DFT results

At the DFT (r2SCAN) level, trigonal barium gallium oxide (Ba2GaO3) in P-31m shows a total magnetic moment per atom of 0.00 μB per atom.